Computed values

| crystal | case | theory | remark | outward E_kin of Si(NH2) after escape (estimate for 22.62 eV recoil) [eV] |
|---|---|---|---|---|
| β polymorph of Si3N4 with 6.0 NH2 and 6.0 NH per nm² on its (0001) facet | recoil ejection of Si(NH2) from the surface, kick along the outward normal to the group Si(NH2) as a whole, which has 3 Si-N bonds to the surface and whose Si lies 2.27 Å below the highest atom, 1.50 nm² cell at 0 K | r²SCAN molecular dynamics | not checked against measurements | 2.58 |